DFT results

According to DFT-PBEsol, Al3GaSb4 (P-43m) has a cell volume per atom of 29.2 Å³/atom.
At the EAM (force field) level, Cu3Ni (Pm-3m) shows a cell volume per atom of 11.8 Å³/atom.
At the DFT (LDA) level, Y2ZrSiO7 (Cm) shows a cell volume per atom of 14.1 Å³/atom.
According to DFT-PBEsol, Na2LiSb (P63mc) has a cell volume per atom of 25.8 Å³/atom.